Computed values

Calculations on Rb3ClI2 (Immm) with r²SCAN yield a volume of 45.7 Å³ per atom.
Calculations on MgZnTiSnO6 (R3) with PBEsol yield a bulk modulus of 154 GPa.
Calculations on Cs2Li4Br5Cl (I-42m) with HISS+SOC yield a longitudinal speed of sound in a polycrystal of 3.017 km/s, a transverse speed of sound in a polycrystal of 1.632 km/s and an elastic Debye temperature of 176.7 K.
With PBEsol, we obtain for TaWTi<sub>2</sub>C<sub>4</sub> (No. 160) a density of states within about 0.2 eV of the Fermi level of 0.342 states/eV per atom, a shear modulus (Hill average) of 210.2 GPa, a Young's modulus (Hill average) of 515.4 GPa, an elastic constant C11 of 587.6 GPa, an elastic constant C12 of 158.3 GPa and an elastic constant C13 of 197.1 GPa.
Calculations on ordered Sc<sub>0.5</sub>Al<sub>0.5</sub>N (No. 141) (at 4 GPa) with PBEsol yield a lowest optical phonon at the zone centre (negative if imaginary) of 185.0 cm⁻¹.
With r²SCAN, we obtain for MgAs<sub>2</sub>S<sub>6</sub> (No. 12) (remark: doubtful: it relaxed to a cell whose proportions differ from the given one's by over 8%) a lowest optical phonon at the zone centre (negative if imaginary) of -62.58 cm⁻¹.
Calculations on In<sub>3</sub>GaAlP<sub>5</sub> (No. 160) with r²SCAN yield a volume of 23.6 Å³ per atom.
With HSE06, we obtain for ordered Hf<sub>1.5</sub>Zr<sub>0.5</sub>S (No. 164) a computed band gap of 0.00 eV.
With r²SCAN, we obtain for CdZn<sub>7</sub>S<sub>5</sub>Se<sub>3</sub> (No. 156) a volume of 21.4 Å³ per atom.
Calculations on TiNbSi<sub>3</sub>C<sub>5</sub> (No. 156) with PBEsol yield a lowest optical phonon at the zone centre (negative if imaginary) of 49.48 cm⁻¹.
With r²SCAN, we obtain for MnRe<sub>2</sub>FeB<sub>4</sub> (No. 6) a computed band gap of 0.00 eV.
With PBEsol, we obtain for ZrV<sub>2</sub>CuN (No. 123) a bulk modulus of 202 GPa.
With PBEsol, we obtain for TiMo<sub>5</sub>CuAg (No. 25) (remark: doubtful) a resistivity at 300 K of 123.0 μΩ cm.
With PBEsol+SOC, we obtain for KScMnCl6 (P312) a net magnetic moment of 0.56 μB per atom.
With HSE06, we obtain for RbKCsTiOF<sub>5</sub> (No. 44) a formation energy of -3.08 eV per atom.
Calculations on LiAlSe2 (#122) with HSE06 yield a lattice constant a of 5.867 Å, a lattice constant c of 10.78 Å, a density of 3.435 g/cm³, a mean distance to the nearest neighbour of 2.436 Å and a mean distance from Se to its 4 nearest neighbours of 2.476 Å.
With r2SCAN+SOC, we obtain for RaBaSe<sub>2</sub> (No. 166) a volume of 38.3 Å³ per atom.
Calculations on LuLaC<sub>2</sub> (No. 166) (on the lattice of LuLaO2) with MS0 (remark: doubtful) yield a mean Fermi velocity of 2.633 10⁵ m/s.
Calculations on HfV5C3N3 (P3m1) with PBEsol (remark: doubtful: two programs disagree under PBEsol) yield a formation energy of -0.80 eV per atom.
Calculations on W<sub>2</sub>AlC (No. 194) with TM yield a density of states within about 0.2 eV of the Fermi level of 0.661 states/eV per atom.
With PBEsol, we obtain for LaSi<sub>5</sub> (No. 71) a density of states within about 0.4 eV of the Fermi level of 0.462 states/eV per atom, a shear modulus (Hill average) of 48.55 GPa, a Young's modulus (Hill average) of 123.5 GPa, a highest zone-centre vibration of the computed cell of 388.8 cm⁻¹, a Poisson's ratio (Hill average) of 0.271 and a longitudinal speed of sound in a polycrystal of 6.003 km/s.
Calculations on HfTiBS (No. 186) with MACE-MPA-0 (machine-learned potential) yield a bulk modulus of 147 GPa.
Calculations on BaSnN<sub>2</sub> (No. 122) with PBEsol yield a computed smallest direct gap of 1.476 eV.
Calculations on HfNbN2 (P-6m2) (1 + 1 superlattice) with RPA@r2SCAN yield a formation energy of -1.44 eV per atom.